Simulation summary

In2AlAs2Sb in Imm2, +1% uniaxial strain along [001] by LDA => largest As–ligand distance in the first coordination shell 2.631 Å, average strain perpendicular to the loading direction -0.331 %
Ga2AlAs3 in Cm, -1.5% uniaxial strain along [100] by PBE => largest As–ligand distance in the first coordination shell 2.500 Å, average strain perpendicular to the loading direction 0.357 %